Relaxed structures from a DFT study of an O vacancy holding one H in amorphous In-Sn-Zn oxide (In:Sn:Zn = 4:1:1)

They can include metastable forms and reference structures, such as a clean host or a free molecule. Learned potentials proposed many of the starting structures, and made any amorphous part.

A periodic cell (HIn40O89Sn10Zn10, charge +1), relaxed in r2SCAN:
150
Lattice="12.4676 0 0 0 12.4676 0 0 0 12.4676" pbc="T T T"
O 6.095 2.133 0.042
In 6.721 12.463 0.162
O 4.527 0.05 0.717
Sn 4.164 2.089 0.751
O 1.143 7.354 0.815
O 2.057 1.864 0.927
In 10.553 3.508 0.991
O 0.039 12.072 1.01
O 3.743 4.18 1.117
O 2.753 10.52 1.127
O 6.78 10.588 1.099
O 9.66 9.229 1.185
Sn 10.796 10.884 1.199
O 6.87 4.357 1.33
In 1.026 9.488 1.498
H 6.754 3.426 1.588
O 12.21 4.844 1.579
O 8.988 6.699 1.589
In 6.207 8.573 1.564
In 1.675 3.905 1.802
O 7.616 0.644 1.983
O 11.13 1.846 2.063
In 0.661 0.906 2.481
Zn 9.44 1.138 2.495
In 4.831 5.305 2.489
Zn 1.915 6.821 2.471
O 3.799 7.042 2.456
In 3.967 11.35 2.637
O 4.697 2.211 2.666
Sn 8.098 5.403 2.83
O 11.956 10.164 2.783
O 9.763 4.256 2.89
O 6.428 6.605 2.911
O 11.501 7.359 2.921
Sn 9.662 8.191 2.916
O 4.999 9.509 2.931
O 9.731 11.647 2.879
In 7.578 11.062 2.969
O 7.742 8.953 3.222
O 1.371 2.659 3.415
O 1.674 8.584 3.363
In 6.405 1.498 3.507
O 2.593 0.238 3.558
In 11.677 5.395 3.607
O 1.428 5.368 3.657
O 5.696 12.006 3.776
In 3.665 8.425 4.134
O 4.138 4.357 4.234
O 8.965 6.714 4.249
O 8.386 1.771 4.259
In 3.308 2.142 4.301
In 12.429 8.45 4.524
In 11.176 11.264 4.494
O 0.074 0.44 4.594
O 10.239 9.204 4.686
In 7.032 7.655 4.822
O 3.401 10.474 4.842
O 11.489 3.788 4.953
In 9.351 3.549 5.1
Zn 0.361 2.365 5.292
O 7.566 11.056 5.277
O 5.313 1.999 5.376
Sn 2.555 5.133 5.386
In 5.406 10.651 5.489
In 1.841 11.731 5.458
O 11.864 6.647 5.561
O 3.136 7.007 5.555
O 5.344 8.563 5.673
O 0.303 10.201 5.657
In 5.772 4.058 5.782
In 8.213 0.499 5.941
O 2.203 3.118 5.852
O 6.457 5.996 5.979
In 9.98 7.219 6.245
O 10.045 11.896 6.216
O 9.594 5.109 6.53
In 8.945 10.04 6.537
O 8.113 8.097 6.602
O 2.887 0.614 6.741
O 9.334 2.123 6.776
In 11.711 4.734 6.91
O 4.113 4.807 6.898
O 1.324 5.232 7.073
In 4.73 6.926 7.067
In 4.937 0.932 7.215
O 12.048 2.63 7.321
O 5.175 11.309 7.432
O 10.507 8.982 7.488
In 10.956 0.865 7.596
O 7.075 3.844 7.593
Zn 7.747 5.789 7.616
O 0.195 12.209 7.567
O 7.052 0.838 7.652
In 12.38 10.094 7.809
In 2.709 3.535 7.988
O 2.183 10.639 8.134
O 3.214 7.637 8.362
Sn 8.193 2.343 8.494
O 4.555 2.529 8.513
O 8.185 10.329 8.541
In 1.941 0.233 8.633
O 6.013 6.325 8.693
In 1.423 6.488 8.817
O 9.183 6.536 8.787
O 0.362 8.342 8.794
Zn 9.016 8.458 8.87
Zn 5.631 4.282 8.968
O 11.847 5.049 9.036
Sn 3.399 9.443 9.069
O 9.57 0.75 9.238
O 1.569 2.266 9.192
In 6.272 11.069 9.23
Zn 12.116 3.047 9.29
O 9.654 3.385 9.473
O 2.788 4.975 9.49
O 5.31 9.195 9.593
O 11.476 10.782 9.733
O 6.958 2.511 10.067
Sn 10.066 5.279 10.134
O 4.573 12.2 10.135
Zn 5.1 1.65 10.25
In 9.32 11.177 10.218
In 5.712 7.148 10.58
In 11.756 8.679 10.575
O 9.518 9.028 10.671
O 1.758 0.024 10.819
O 11.94 1.686 10.841
O 0.972 6.941 10.819
O 7.401 11.87 10.79
Zn 9.974 1.835 10.931
O 5.668 4.754 10.932
O 2.705 9.584 10.923
In 1.526 2.21 11.334
O 3.661 2.548 11.306
O 8.415 5.4 11.33
In 12.238 11.988 11.327
In 3.547 4.819 11.413
O 10.852 6.886 11.441
O 11.217 4.348 11.623
Sn 7.279 3.72 11.702
O 4.015 6.84 11.715
Zn 2.44 7.859 11.793
In 3.327 11.42 11.762
O 1.507 4.343 12.108
O 10.148 11.959 12.053
Sn 0.055 5.837 12.217
In 8.93 7.635 12.179
O 6.836 7.828 12.203
O 12.18 9.828 12.309
O 8.934 2.663 12.357

A periodic cell (HIn40O89Sn10Zn10, charge +1), relaxed in HSE06:
150
Lattice="12.4676 0 0 0 12.4676 0 0 0 12.4676" pbc="T T T"
O 6.101 2.12 0.025
In 6.723 12.45 0.169
O 4.536 0.046 0.716
Sn 4.181 2.083 0.748
O 1.132 7.352 0.819
O 2.076 1.855 0.915
In 10.553 3.522 0.994
O 0.007 12.102 1.006
O 3.747 4.167 1.123
O 2.706 10.58 1.143
O 6.826 10.592 1.116
O 9.679 9.219 1.205
Sn 10.807 10.872 1.206
O 6.882 4.351 1.319
In 1.032 9.479 1.511
H 6.746 3.43 1.584
O 12.242 4.848 1.569
O 8.931 6.719 1.61
In 6.261 8.588 1.564
In 1.682 3.886 1.777
O 7.613 0.642 1.987
O 11.129 1.868 2.062
In 0.66 0.905 2.472
Zn 9.444 1.137 2.496
In 4.818 5.312 2.49
Zn 1.868 6.812 2.497
O 3.749 7.004 2.477
In 3.971 11.345 2.636
O 4.716 2.202 2.656
O 4.952 9.48 2.849
O 11.976 10.183 2.783
O 9.793 4.305 2.856
Sn 8.081 5.388 2.859
O 6.413 6.606 2.908
O 11.484 7.351 2.938
Sn 9.65 8.181 2.922
O 9.746 11.647 2.879
In 7.606 11.069 2.979
O 7.738 8.963 3.237
O 1.381 2.652 3.389
O 1.66 8.583 3.379
In 6.402 1.474 3.511
O 2.617 0.25 3.563
In 11.677 5.389 3.6
O 1.413 5.347 3.681
O 5.708 11.978 3.774
In 3.668 8.416 4.112
O 4.138 4.356 4.231
O 8.368 1.771 4.264
In 3.315 2.163 4.276
O 8.949 6.728 4.252
In 12.414 8.46 4.527
In 11.186 11.262 4.498
O 0.091 0.428 4.578
O 10.25 9.21 4.672
In 7.026 7.65 4.823
O 3.422 10.47 4.821
O 11.468 3.794 4.952
In 9.32 3.578 5.095
Zn 0.359 2.377 5.271
O 7.579 11.071 5.287
O 5.304 2.016 5.362
Sn 2.555 5.13 5.386
In 1.862 11.726 5.421
O 3.161 6.993 5.538
In 5.415 10.65 5.497
O 11.858 6.667 5.565
O 5.345 8.572 5.648
O 0.315 10.209 5.668
O 2.211 3.115 5.84
In 5.77 4.074 5.774
In 8.23 0.511 5.94
O 6.433 6.014 5.991
In 9.977 7.232 6.22
O 10.049 11.904 6.209
O 9.607 5.132 6.524
O 8.124 8.112 6.583
In 8.94 10.053 6.554
O 2.884 0.57 6.75
O 9.34 2.143 6.767
In 11.701 4.732 6.902
O 4.106 4.802 6.887
O 1.315 5.23 7.064
In 4.714 6.925 7.066
In 4.938 0.947 7.195
O 12.044 2.629 7.319
O 5.231 11.351 7.416
O 10.508 8.992 7.476
O 7.056 0.896 7.609
In 10.945 0.875 7.598
O 7.075 3.863 7.582
Zn 7.737 5.81 7.623
O 0.159 12.197 7.618
In 12.376 10.09 7.828
In 2.72 3.532 7.98
O 2.184 10.627 8.188
O 3.18 7.632 8.342
Sn 8.193 2.364 8.475
O 4.555 2.518 8.505
In 1.921 0.22 8.624
O 8.182 10.329 8.556
O 5.986 6.337 8.701
In 1.406 6.473 8.82
O 9.17 6.533 8.811
O 0.359 8.354 8.84
Zn 9.049 8.46 8.876
Zn 5.651 4.274 8.973
O 11.836 5.049 9.028
Sn 3.354 9.401 9.115
O 9.562 0.764 9.228
O 1.594 2.254 9.184
In 6.25 11.041 9.247
Zn 12.158 3.056 9.276
O 9.638 3.406 9.461
O 2.772 4.958 9.483
O 5.274 9.184 9.572
O 11.461 10.775 9.762
O 6.969 2.53 10.053
Sn 10.068 5.281 10.137
Zn 5.11 1.64 10.248
In 9.309 11.173 10.233
O 4.585 12.184 10.168
In 5.715 7.136 10.591
In 11.746 8.692 10.608
O 9.52 9.017 10.688
O 1.744 0.012 10.815
O 11.957 1.695 10.831
O 0.987 6.908 10.823
O 7.388 11.841 10.8
Zn 9.987 1.886 10.894
O 5.678 4.742 10.936
O 2.73 9.564 10.975
In 1.545 2.19 11.326
O 3.67 2.542 11.312
O 8.426 5.392 11.336
In 12.218 12.002 11.333
In 3.549 4.797 11.397
O 10.865 6.883 11.448
O 11.214 4.359 11.628
Sn 7.287 3.716 11.704
O 4.017 6.806 11.693
Zn 2.444 7.825 11.819
In 3.311 11.429 11.772
O 1.514 4.324 12.097
O 10.146 11.923 12.063
Sn 0.065 5.825 12.211
In 8.937 7.617 12.188
O 6.844 7.843 12.189
O 8.948 2.681 12.344
O 12.191 9.829 12.331

A periodic cell (HIn40O89Sn10Zn10, charge +1), relaxed in r2SCAN:
150
Lattice="12.4676 0 0 0 12.4676 0 0 0 12.4676" pbc="T T T"
In 6.684 12.425 0.137
O 4.496 0.04 0.717
Sn 4.133 2.083 0.724
O 1.131 7.341 0.817
O 2.025 1.855 0.909
In 10.541 3.493 1.01
O 0.048 12.057 1.02
O 3.703 4.155 1.087
O 2.78 10.473 1.12
O 6.712 10.564 1.089
O 9.649 9.254 1.178
Sn 10.798 10.89 1.204
O 6.83 4.368 1.427
O 9.104 6.72 1.521
In 1.03 9.484 1.511
O 12.168 4.829 1.585
In 6.136 8.555 1.581
In 1.656 3.893 1.799
O 7.606 0.614 1.938
O 11.121 1.836 2.082
In 4.92 5.22 2.389
Zn 2.021 6.807 2.416
O 3.904 7.016 2.442
In 0.661 0.896 2.489
Zn 9.421 1.112 2.457
O 4.645 2.172 2.641
Sn 8.096 5.437 2.616
In 3.972 11.362 2.631
O 11.95 10.148 2.793
O 9.67 4.229 2.918
O 6.457 6.591 2.939
O 11.495 7.372 2.924
Sn 9.658 8.207 2.909
O 9.717 11.633 2.877
O 5.012 9.529 2.993
In 7.54 11.057 2.953
O 7.731 8.947 3.204
O 1.69 8.549 3.343
In 6.417 1.565 3.416
O 1.381 2.644 3.415
O 2.574 0.209 3.564
O 1.438 5.373 3.604
In 11.691 5.411 3.594
O 5.701 12.046 3.769
In 3.662 8.412 4.138
O 8.382 1.757 4.237
O 4.143 4.366 4.181
O 8.93 6.669 4.19
In 3.318 2.107 4.301
In 12.447 8.432 4.517
In 11.163 11.249 4.491
O 0.064 0.426 4.603
O 10.209 9.173 4.694
In 6.996 7.621 4.778
O 11.536 3.782 4.912
O 3.381 10.456 4.868
In 9.438 3.464 5.04
Zn 0.389 2.345 5.293
Sn 2.538 5.105 5.341
O 7.542 11.025 5.285
O 5.338 2.002 5.374
O 11.854 6.618 5.546
O 3.063 7.002 5.536
In 5.388 10.644 5.476
In 1.831 11.723 5.479
O 0.291 10.176 5.648
In 5.735 4.081 5.715
O 5.33 8.537 5.688
O 2.221 3.099 5.845
In 8.167 0.488 5.927
O 6.431 6.005 6.039
In 9.95 7.153 6.17
O 10.018 11.871 6.2
O 9.571 5.023 6.496
In 8.93 10.014 6.527
O 8.085 8.044 6.584
O 2.904 0.619 6.754
O 9.336 2.067 6.781
O 4.088 4.804 6.846
In 11.712 4.712 6.898
O 1.32 5.212 7.051
In 4.62 6.905 7.052
In 4.951 0.943 7.228
H 8.085 4.309 7.171
O 12.042 2.61 7.289
O 10.504 8.939 7.436
O 5.181 11.304 7.431
In 10.97 0.83 7.544
O 7.287 3.811 7.504
O 0.211 12.186 7.53
O 7.066 0.813 7.706
Zn 7.544 6.402 7.718
In 12.386 10.072 7.795
In 2.745 3.54 7.994
O 2.182 10.634 8.117
O 3.172 7.645 8.367
O 4.651 2.595 8.509
O 8.214 10.303 8.542
In 1.936 0.233 8.627
Sn 8.276 2.231 8.582
O 5.9 6.282 8.748
In 1.379 6.469 8.806
O 9.161 6.556 8.802
O 0.328 8.317 8.773
Zn 9.2 8.494 8.903
O 11.824 5.061 9.021
Sn 3.419 9.455 9.047
Zn 5.769 4.252 9.097
O 1.558 2.272 9.164
In 6.292 11.063 9.218
O 9.62 0.716 9.258
Zn 12.066 3.03 9.269
O 9.755 3.332 9.466
O 2.758 4.987 9.486
O 5.323 9.178 9.595
O 11.5 10.766 9.721
O 6.976 2.721 10.03
Sn 10.038 5.251 10.142
O 4.61 12.212 10.145
In 9.34 11.182 10.222
Zn 5.139 1.676 10.292
In 11.804 8.666 10.593
In 5.667 7.14 10.652
O 9.557 9.067 10.704
O 1.77 0.02 10.804
O 11.949 1.663 10.84
O 0.945 6.948 10.817
O 7.424 11.902 10.763
O 2.693 9.593 10.892
Zn 10.006 1.8 11.014
O 5.649 4.8 11.049
In 1.506 2.22 11.314
O 3.621 2.561 11.276
O 8.403 5.387 11.35
In 12.264 11.967 11.328
In 3.506 4.826 11.413
O 10.837 6.88 11.41
O 11.196 4.339 11.633
O 3.96 6.851 11.752
Zn 2.4 7.886 11.778
In 3.331 11.411 11.753
Sn 7.229 3.748 11.905
O 10.171 11.981 12.048
O 1.47 4.35 12.108
In 8.925 7.663 12.15
Sn 0.026 5.836 12.22
O 6.827 7.817 12.238
O 12.194 9.827 12.314
O 6.024 2.057 12.36
O 8.922 2.644 12.39

A periodic cell (HIn40O89Sn10Zn10, charge +1), relaxed in HSE06:
150
Lattice="12.4676 0 0 0 12.4676 0 0 0 12.4676" pbc="T T T"
In 6.701 12.428 0.153
O 4.516 0.025 0.703
Sn 4.152 2.069 0.721
O 1.111 7.329 0.824
O 2.046 1.836 0.895
In 10.532 3.515 1.022
O 0.003 12.084 1.016
O 3.7 4.129 1.079
O 2.712 10.556 1.137
O 6.814 10.582 1.104
O 9.676 9.225 1.207
Sn 10.806 10.866 1.212
O 6.81 4.42 1.389
In 1.035 9.469 1.528
O 12.19 4.829 1.578
O 9.01 6.734 1.559
In 6.238 8.593 1.575
In 1.66 3.869 1.773
O 7.608 0.632 1.952
O 11.122 1.862 2.073
In 4.903 5.238 2.359
In 0.661 0.889 2.475
Zn 9.437 1.114 2.473
Zn 1.943 6.785 2.46
O 3.82 6.957 2.465
O 4.665 2.133 2.627
In 3.974 11.362 2.628
Sn 8.042 5.416 2.67
O 11.969 10.159 2.796
O 9.674 4.27 2.894
O 6.426 6.626 2.939
Sn 9.641 8.185 2.926
O 4.948 9.494 2.862
O 9.739 11.631 2.88
O 11.468 7.347 2.951
In 7.584 11.083 2.973
O 7.734 8.972 3.234
In 6.421 1.55 3.444
O 1.378 2.633 3.384
O 1.667 8.542 3.366
O 2.592 0.224 3.563
O 1.403 5.335 3.638
In 11.679 5.389 3.598
O 5.723 12.008 3.762
O 4.119 4.352 4.135
In 3.674 8.397 4.099
O 8.903 6.685 4.212
O 8.39 1.722 4.25
In 3.324 2.132 4.27
In 12.423 8.436 4.526
In 11.178 11.244 4.5
O 0.082 0.409 4.587
O 10.224 9.177 4.687
In 6.99 7.632 4.79
O 3.408 10.457 4.822
O 11.476 3.773 4.914
In 9.348 3.511 5.04
Zn 0.373 2.358 5.26
Sn 2.555 5.09 5.333
O 7.567 11.046 5.303
O 5.304 2.006 5.35
In 1.859 11.717 5.434
O 3.1 6.978 5.508
In 5.398 10.655 5.482
In 5.816 4.127 5.563
O 11.838 6.631 5.558
O 5.323 8.565 5.644
O 0.309 10.181 5.663
O 2.216 3.089 5.824
In 8.202 0.495 5.946
O 6.403 6.064 6.076
In 9.943 7.162 6.171
O 10.037 11.875 6.206
O 9.583 5.049 6.509
O 8.099 8.069 6.586
In 8.935 10.03 6.55
O 2.901 0.568 6.761
O 9.351 2.089 6.782
O 4.125 4.764 6.789
In 11.705 4.702 6.881
O 1.32 5.208 7.035
In 4.604 6.878 7.043
In 4.956 0.975 7.194
H 8.111 4.353 7.216
O 12.048 2.61 7.293
O 10.511 8.953 7.435
O 5.247 11.367 7.403
O 7.315 3.858 7.54
In 10.966 0.845 7.559
O 0.18 12.177 7.593
O 7.073 0.885 7.663
Zn 7.531 6.441 7.74
In 12.387 10.074 7.82
In 2.773 3.536 7.967
O 2.189 10.615 8.176
O 3.14 7.624 8.336
O 4.649 2.576 8.514
In 1.932 0.217 8.62
Sn 8.278 2.257 8.567
O 8.208 10.313 8.559
O 5.882 6.306 8.761
In 1.357 6.448 8.807
O 9.158 6.569 8.824
O 0.338 8.334 8.824
Zn 9.226 8.508 8.915
O 11.82 5.065 9.009
Zn 5.799 4.244 9.066
Sn 3.361 9.391 9.102
O 1.6 2.261 9.155
In 6.255 11.039 9.231
O 9.609 0.738 9.258
Zn 12.133 3.047 9.251
O 9.744 3.359 9.46
O 2.748 4.966 9.465
O 5.278 9.172 9.571
O 11.478 10.759 9.755
O 6.995 2.709 10.035
Sn 10.042 5.261 10.14
In 9.319 11.184 10.244
O 4.599 12.193 10.162
Zn 5.151 1.659 10.288
In 11.795 8.678 10.628
In 5.672 7.112 10.668
O 9.555 9.053 10.727
O 1.746 -0.001 10.8
O 11.966 1.676 10.827
O 0.955 6.911 10.821
O 7.395 11.869 10.773
Zn 10.023 1.899 10.967
O 5.656 4.78 11.027
O 2.717 9.558 10.956
In 1.529 2.186 11.305
O 3.632 2.542 11.283
O 8.411 5.393 11.342
In 12.232 11.983 11.336
In 3.509 4.787 11.384
O 10.851 6.876 11.422
O 11.184 4.35 11.64
O 3.961 6.8 11.727
Zn 2.403 7.833 11.814
In 3.31 11.416 11.759
Sn 7.23 3.755 11.899
O 1.472 4.325 12.096
O 10.16 11.931 12.066
Sn 0.034 5.816 12.215
In 8.934 7.631 12.161
O 6.838 7.844 12.211
O 12.205 9.822 12.34
O 6.036 2.055 12.36
O 8.93 2.682 12.381
